First-principles data

| Formula | Space group | Case | experiment | Method | Remark | net magnetic moment μ [μB/atom] |
|---|---|---|---|---|---|---|
| TiFe2Mn3O8 | C2/m | - | Mn1.5FeTi0.5O4 (alloy, Fd-3m): saturation moment per atom 0.243 μB | r²SCAN | - | 0.21 |
| MnNaH3 | Pm-3m | biaxial ε∥ = +0.75%, (111) plane | - | MS2 | not the ground state | 0.00 |
| Mn3PtNi2Sb3 | P3m1 | -2% biaxial strain in the (0001) plane | - | AM05 | - | 1.33 |
| CuNiCo | Cm | -2% axial strain in the [010] direction | - | GGA-PBEsol | - | 0.71 |
| Zn5NiO6 | P3m1 | - | - | DFT-LDA | - | 0.17 |
| ordered MnS0.5Se0.5 | C222 | sheared by +2.25% between the [001] and [100] axes | - | GGA-PBE | - | 0.00 |
| Mn2La2O3Se2 | I4/mmm | -2% axial strain in the [100] direction | - | DFT-LDA | - | 0.00 |
| MnNi3 | Pm-3m | in the Be3Mn lattice | unstrained MnNi3 (Cu3Au type, Pm-3m): saturation moment per atom 1.1 μB (0 K, ordered) | GGA-PBEsol | - | 0.83 |